Calculated properties

| Formula | Theory | Remark | Density [g/cm³] |
|---|---|---|---|
| a-Ta0.77Si0.23O2.385 | r2SCAN+rVV10 | a learned potential made the glass | 6.37 |